First-principles data

monoclinic ZrO2 in P21/c, C on O's site next to La on Zr's site, charge +3, on the O site with 3 Zr at 2.05 to 2.16 Å, atom: C with 2 O at 1.31 to 1.32 Å and 2 Zr at 2.47 to 2.62 Å, part of the defect; DFT-r2SCAN; ground-state Bader charge of C 1.11 e
hexagonal lanthanum sesquioxide in P-3m1, iron substituting for lanthanum, charge 0, spin 5/2, about C3v symmetry, nucleus: O with 5 La at 2.41 to 2.82 Å, 3.53 Å from the atom with the most spin, mean of 3 alike; r²SCAN on HSE06 geometries; CQ(¹⁷O) 1.26 MHz; net spin within the atom's Voronoi cell 0.003 electrons
the reaction Co(iPr-amd)2* → Co(iPr-amd)* + iPr-amd* on Si-terminated CoSi2(111) precovered with 6.1 Co per nm², 1.49 nm² cell, iPr-amd: N,N'-diisopropylacetamidinate; optB88-vdW//rev-vdW-DF2 (remark: the same calculation in rev-vdW-DF2 missed its lab check on clean surfaces' barriers; the clean surface was searched harder than the layer; DFT didn't follow the whole path; it binds differently on the clean surface); change in transition-state energy from the clean surface, with both energies relative to the gas -1.14 eV
p(2×2)-O/Ir(111) (0.25 ML, fcc hollow), surface O atom (bonded to Ir, and to Mo of the adsorbate; 0.8 Å above the adsorbate-free surface's top heavy atom) beside intact adsorbed MoCl5, coverage 0.98 × 10¹⁴ cm⁻²; r²SCAN on r²SCAN+rVV10 geometries (remark: may be in another magnetic state; at best metastable, as a reacted form is lower; a bond of the surface opens); Bader charge on O in the ground state -0.85 e; final-state Bader charge of O, including the core-hole charge -0.64 e
Si(100)-(2×1), with one OH and one H on each dimer, and every OH on the same side of the row, band of the O-H stretch of hydrogen-bonded OH bonded to Si (one mode per cell) at the reacting site before the step O-H* + O-MoO2Cl* → (O)2MoO2* + HCl (earlier: MoO2Cl2 binds at O-H and loses Cl as HCl), 1.2 nm² cell; rev-vdW-DF2; harm. freq. 3423 1/cm
bare Ru(0001), band of the symmetric Si-C stretch of CH3 bonded to Ru and Si (one mode per cell) at the reacting site before the step SiMe3* → SiMe2* + Me* (earlier: SiMe3(NMe2) dissociates at its bond to NMe2), 1.0 nm² cell; rev-vdW-DF2 (remark: not checked against measurements); infrared intensity per cell for polarization perpendicular to the surface 0.9 km/mol
freestanding HfO2 membrane with (011) faces and 8 cation layers, derived from the monoclinic P21/c polymorph, adsorbate density 5 H2O/37 Å² on each face; one-shot HSE06 on r²SCAN+rVV10 orbitals and geometries (remark: not checked against measurements; some molecules are loosely bound and turn easily; sensitive to the arrangement of H; the k-mesh can miss a band edge); electron affinity from the bulk CBM, averaged over both surfaces 0.76 eV
reconstructed a-Al2O3 surface with F, one impact of a neutral 35 eV Ar atom, θ = 0°, impact point 0.1 Å from the uppermost Al atom, impact parameter 0.84 Å to an F at +1.3 Å and 0.10 Å to an Al at 0 Å relative to the top, Ts = 0 K, depth positive below the highest host atom, negative above; r²SCAN molecular dynamics (remark: one trajectory, not a mean; a learned potential made the glass); projectile depth after 1 fs -4.44 angstrom; projectile depth after 6 fs -3.79 angstrom; projectile depth after 11 fs -3.15 angstrom; projectile depth after 16.1 fs -2.53 angstrom; projectile depth after 18.2 fs -2.31 angstrom; projectile depth after 22.9 fs -1.89 angstrom